Calculated properties

formula & space group & system & functional & remark & result \\
\hline
asymmetric Σ9 [1-10] (771)//(-5-57) tilt boundary in face-centered cubic copper & - & - & DFT-r2SCAN & this method missed its lab check; a lower structure may exist; may depend on the cell's size & grain boundary energy 0.826 J/m²; excess volume per area 0.20 Å \\
clean β-Ga2O3(010) surface & - & surface Ga atom (bonded to 5 O; 1.7 Å below the adsorbate-free surface's top heavy atom) beside the adsorbed product of the step HfCl4 → HfCl3* + Cl*, areal coverage of 0.73 per square nanometer & HSE06 ΔSCF on r2SCAN+rVV10 geometries & its lab check passed, but had no case like this; the surface is metastable, as it has a lower form; the product may have lower forms & core-level Ga 2p3/2 binding-energy shift (relative to the substrate's own line) 0.85 eV \\
gaseous HfClBr & - & name: bromochlorohafnium & ωB97X-D3(BJ) & - & Hf-Cl distance 2.323 Å; Hf-Br distance 2.468 Å; Br-Hf-Cl angle 177 degrees \\
a-In-Ga-O (cation ratio In:Ga = 1:5) & - & Ga atom (neighbours O at 1.81, 1.86, 1.87 and 1.89 Å; nearest metal In at 2.92 Å; 3.98 Å from the defect) at an O vacancy (charge +1; the missing O was bonded to 1 In and 2 Ga; nearest metals Ga at 1.9 Å, In at 2.2 Å, Ga at 2.4 Å, Ga at 3.4 Å and Ga at 3.7 Å) & HSE06 on r2SCAN geometries & not checked against measurements; a learned potential made the glass; this method's Ga and In couplings were 30 to 70% too small in two measured radicals; the isotropic part lacks core polarization; this form is never the stable one in HSE06 & isotropic ⁶⁹Ga hyperfine coupling 62.4 MHz; principal ⁶⁹Ga hyperfine value (smallest in size) 59.8 MHz; principal ⁶⁹Ga hyperfine value (middle in size) 60.7 MHz; principal ⁶⁹Ga hyperfine value (largest in size) 66.9 MHz \\
Os & P63/mmc & free-standing 0.96 nm diameter [2-1-10] nanowire, 14 atoms per repeat, 300 K, current along the wire & RPBE on rescaled r2SCAN geometries & not checked against measurements; functionals differ widely on its moments & ballistic conductance 15.7 G₀; ballistic conductance per cross-sectional area 1.66 ×10¹⁵ S/m²; ratio to the bulk's ballistic conductance per area 1.42; ratio to the bulk's conductivity (at the same constant relaxation time) 0.846 \\
amorphous In-Ga-Zn-O (In:Ga:Zn = 1:1:2) & - & O atom (bonded to 1 In and 3 Zn; 3.62 Å from the defect) at an O vacancy (charge 0; the missing O was bonded to 1 In, 1 Ga and 2 Zn; nearest metals Zn at 1.6 Å, In at 1.9 Å, Zn at 2.3 Å, Ga at 2.5 Å and Zn at 3.2 Å) & HSE06 on r2SCAN geometries & such values missed their lab check; a learned potential made the glass; it may ionize in a larger cell; includes a lasting rearrangement of the glass & quadrupole coupling C_Q of ¹⁷O -1.42 MHz \\
amorphous Al3O3N & - & reaction Al-O + H2O → Al-OH + H-O of one molecule with one Al-O bond, at one 1.72 Å bond picked as typical, with the attacked Al bonded to 3 O and 1 N, and the leaving O to 3 Al at angles of 109° and 144° to the bond & PBE0-D3(BJ) on r2SCAN+rVV10 geometries & not checked against measurements; a learned potential made the glass; other bonds change too; the search is unsure in glasses with a metal; includes a lasting rearrangement of the glass & energy of the molecule beside the bond before it reacts (relative to the free gas and the empty glass) 1.11 eV \\
ScCu2 & I4/mmm, no. 139 & - & DFT-r2SCAN & not checked against measurements & product ρλ of resistivity and mean free path (constant mean free path, along a) 13.2 ×10⁻¹⁶ Ω m²; product ρλ of resistivity and mean free path (constant mean free path, along c) 15.9 ×10⁻¹⁶ Ω m²; product ρλ of resistivity and mean free path (constant mean free path, averaged over directions) 14.0 ×10⁻¹⁶ Ω m² \\
amorphous InGaZnO4 of low density (5.24 g/cm³) & - & O atom (neighbours Ga at 1.78 Å (which has 4 O), Ga at 1.89 Å (4 O), Zn at 1.93 Å (4 O); 3.51 Å from the defect) at an O vacancy holding one H (charge -1; as H on metal; the missing O was bonded to 2 In and 1 Zn; nearest metals In at 1.6 Å, In at 1.8 Å, Zn at 2.2 Å, Zn at 2.6 Å and In at 3.4 Å) & LAK ΔSCF on r2SCAN geometries & not checked against measurements; a learned potential made the glass; metals trap two of the electrons, and in HSE06 such forms are almost never as stable as charge +1; without the cell's charged background, about 0.2 eV higher per unit of positive charge & core-level O 1s binding-energy shift (relative to its element's mean in the defect-free film) -0.09 eV \\
SiBrCl2 adsorbed on C49 TiSi2(021) with Si termination (a < c < b setting) & - & - & rev-vdW-DF2 & this method missed its lab check; some starts fell apart, so it may be short-lived & formation energy (against HCl(g), SiH4(g), HBr(g) and H2(g)) -3.22 eV \\
amorphous SiO2 with 4.1 OH/nm² & - & inhibitor layer of 1,2-ethanedithiol (bound by ethanedithiol → C2H5S2* + H*, opening a bond of the surface), cell footprint 1.45 nm² & rev-vdW-DF2//r2SCAN+rVV10 & r2SCAN+rVV10 missed its lab check on layers' densities and losses; one patch of a glass that a learned potential made; sensitive to the site; the slab has a lower form; this layer may not form & saturation coverage (until sites run out or further molecules gain over 1.3 eV less than the first) 3.4 molecules per nm² \\
cobalt disilicide (CoSi2) & Fm-3m, no. 225 & fluorite-type structure, in uniaxial strain normal to (110), lateral lattice held & DFT-PBEsol & - & true tensile stress (at 1.2% tensile strain) 3.64 GPa; true tensile stress (at 3% tensile strain) 8.78 GPa; true tensile stress (at 6% tensile strain) 16.4 GPa; true tensile stress (at 9% tensile strain) 22.5 GPa; true tensile stress (at 12% tensile strain) 26.5 GPa \\
amorphous In-Ga-Zn-O (In:Ga:Zn = 1:3:6) & - & Ga atom (bonded to 4 O; 3.21 Å from the defect) at interstitial H (charge +1; as a hydroxyl; nearest metals Ga at 2.4 Å, Zn at 2.6 Å, Zn at 2.7 Å, Zn at 2.8 Å and Ga at 3.2 Å) & HSE06 on r2SCAN geometries & such values missed their lab check; a learned potential made the glass & quadrupole coupling C_Q of ⁷¹Ga 10.5 MHz \\
clean W(110) & - & ordered monolayer of the phosphonic acid C8H19O3P (R-PO(OH)2 → RPO3* + H2, R = octyl) & r2SCAN+rVV10 on rev-vdW-DF2 geometries & this kind of calculation missed its lab check & packing density with the lowest energy per molecule (out of 3.54, 4.04 and 4.72) 4.72 molecules/nm² \\
stage-1 LiC6 & - & - & RPBE + Boltzmann transport & the same calculation in r2SCAN missed its lab check & electron mean free path at 295 K, as ρλ over the phonon-limited resistivity (along a) 30.5 nm; electron mean free path at 295 K, as ρλ over the phonon-limited resistivity (along c) 18.3 nm; current-weighted electron mean free path at 295 K (along a) 33.3 nm; current-weighted electron mean free path at 295 K (along c) 25.2 nm \\
4H-SiC & P63mc & Ti on Si's site next to a vacancy of C, 4H polytype, charge -1, spin 1/2, on the hexagonal site of C and the quasi-cubic site of Si, about Cs symmetry, nucleus: Si with 4 C at 1.88 to 1.89 Å, 5.18 Å from the atom with the most spin, mean of 2 alike & r2SCAN on HSE06 geometries & - & net spin on the atom (in its Voronoi cell) 0.020 electrons \\